First-principles data

Crystal  System  Functional  Remark  Result
F-transfer step from adsorbed POF3 to the Rh(111) surface, POF3* → PF2O* + F*  -  harmonic transition-state theory on RPBE//rev-vdW-DF2  no saddle, as the path falls straight to the products; the reactant is unbound in this method, so this means little  log10 k_fwd (s⁻¹) at 200 °C 11.1; log10 k_fwd (s⁻¹) at 300 °C 11.4; log10 k_fwd (s⁻¹) at 400 °C 11.6
splitting of Ru(CH3)Cl(CO)3* into co-products RuCl(CO)3* and CH3* on the (0001) face of ruthenium  -  harmonic transition-state theory on rev-vdW-DF2  this method missed its lab check on barriers; no saddle, as the path falls straight to the products  log10 k_fwd (s⁻¹) at 200 °C 10.3; log10 k_fwd (s⁻¹) at 300 °C 10.7; log10 k_fwd (s⁻¹) at 400 °C 10.9; log10 of the reverse rate constant in s⁻¹ at 300 °C, per site at unit coverages 3.7
protonation of adsorbed acac by NH3* to form Hacac* and NH2* on Mo(111)  Hacac: acetylacetone (enol), acac: acetylacetonate  harmonic transition-state theory on rev-vdW-DF2  this method missed its lab check on barriers  log10 k_fwd (s⁻¹ per site, unit coverages) at 200 °C 1.3; log10 k_fwd (s⁻¹ per site, unit coverages) at 300 °C 3.1; log10 k_fwd (s⁻¹ per site, unit coverages) at 400 °C 4.4; log10 of the reverse rate constant in s⁻¹ at 300 °C, per site at unit coverages 7.3
reaction Ir(acac)3* + H* → Ir(acac)2* + Hacac* on Ir(111)  Hacac: acetylacetone (enol), acac: acetylacetonate  harmonic transition-state theory on r2SCAN+rVV10//rev-vdW-DF2  the same calculation in rev-vdW-DF2 missed its lab check on barriers; the barrier may be far too high, as the path may not begin at the reactant's lowest pose; only an estimate, as no saddle converged  log10 k_fwd (s⁻¹ per site, unit coverages) at 200 °C -0.5; log10 k_fwd (s⁻¹ per site, unit coverages) at 300 °C 2.0; log10 k_fwd (s⁻¹ per site, unit coverages) at 400 °C 3.8; log10 of the reverse rate constant in s⁻¹ at 300 °C, per site at unit coverages -6.1
dissociation of adsorbed Ta(CO)4 into adsorbed Ta(CO)3 and CO on the Si-terminated TaSi2(10-12) surface  -  harmonic transition-state theory on RPBE//rev-vdW-DF2  the surface itself rearranges; the barrier may be too low, as DFT didn't follow the whole path  log10 k_fwd (s⁻¹) at 200 °C 13.0; log10 k_fwd (s⁻¹) at 300 °C 13.1; log10 k_fwd (s⁻¹) at 400 °C 13.1
reaction Ti(N(CH3)2)3(Cp)* + H* → Ti(N(CH3)2)2(Cp)* + HN(CH3)2* on Si-terminated C49-TiSi2(021) (axes a < c < b)  -  harmonic transition-state theory on RPBE//rev-vdW-DF2  the saddle is only one stage's, and another may be higher; DFT didn't follow the whole path  log10 k_fwd (s⁻¹ per site, unit coverages) at 200 °C -1.7; log10 k_fwd (s⁻¹ per site, unit coverages) at 300 °C 0.8; log10 k_fwd (s⁻¹ per site, unit coverages) at 400 °C 2.6; log10 of the reverse rate constant in s⁻¹ at 300 °C, per site at unit coverages -1.3
bond-breaking step that turns adsorbed Al(CH3)3Cl into adsorbed Al(CH3)3 plus chlorine adatom on Al/Ir-terminated IrAl(110)  -  harmonic transition-state theory on rev-vdW-DF2  this method missed its lab check on barriers; further bonds break past the saddle  log10 k_fwd (s⁻¹) at 200 °C 11.2; log10 k_fwd (s⁻¹) at 300 °C 11.5; log10 k_fwd (s⁻¹) at 400 °C 11.7
the reaction Al(CH3CH(CH2)CH3)2(Me-amd)* → Al(CH3CH(CH2)CH3)2* + Me-amd* on Al/Ni-terminated NiAl(110)  Me-amd: N,N'-dimethylacetamidinate  harmonic transition-state theory on rev-vdW-DF2  this method missed its lab check on barriers  log10 k_fwd (s⁻¹) at 200 °C 11.0; log10 k_fwd (s⁻¹) at 300 °C 11.3; log10 k_fwd (s⁻¹) at 400 °C 11.6; log10 of the reverse rate constant in s⁻¹ at 300 °C, per site at unit coverages 8.4; common logarithm of the reaction probability per molecule striking the surface from the gas at 300 °C 0.0
the reaction Ti(N(CH3)2)2(HCl)(NH2)Cl* → Ti(N(CH3)2)2(NH2)Cl* + HCl* on N/Ti-terminated TiN(100)  -  harmonic transition-state theory on rev-vdW-DF2  this method missed its lab check on barriers; freeing the products takes more than this barrier; only an estimate, as no saddle converged; a reactant or product has no intact minimum  log10 k_fwd (s⁻¹) at 200 °C 11.0; log10 k_fwd (s⁻¹) at 300 °C 11.3; log10 k_fwd (s⁻¹) at 400 °C 11.5
dissociation of adsorbed SiIN(CH3)2 into adsorbed N(CH3)2 and SiI on the Si-terminated (112) surface of tetragonal MoSi2  -  harmonic transition-state theory on r2SCAN+rVV10//rev-vdW-DF2  the same calculation in rev-vdW-DF2 missed its lab check on barriers  log10 k_fwd (s⁻¹) at 200 °C 11.1; log10 k_fwd (s⁻¹) at 300 °C 11.4; log10 k_fwd (s⁻¹) at 400 °C 11.7
Cl-transfer step from adsorbed BCl3 to the Cu(111) surface, BCl3* → BCl2* + Cl*  -  harmonic transition-state theory on optB88-vdW//rev-vdW-DF2  the same calculation in rev-vdW-DF2 missed its lab check on barriers  log10 k_fwd (s⁻¹) at 200 °C 11.2; log10 k_fwd (s⁻¹) at 300 °C 11.5; log10 k_fwd (s⁻¹) at 400 °C 11.7; log10 of the reverse rate constant in s⁻¹ at 300 °C, per site at unit coverages 8.4; common logarithm of the reaction probability per molecule striking the surface from the gas at 300 °C -1.2
dissociation of adsorbed SiClCH3 into SiCH3* and Cl* on Si-terminated Mo3Si(110)  -  harmonic transition-state theory on rev-vdW-DF2  this method missed its lab check on barriers  log10 k_fwd (s⁻¹) at 200 °C 10.0; log10 k_fwd (s⁻¹) at 300 °C 10.6; log10 k_fwd (s⁻¹) at 400 °C 11.0; log10 of the reverse rate constant in s⁻¹ at 300 °C, per site at unit coverages 9.9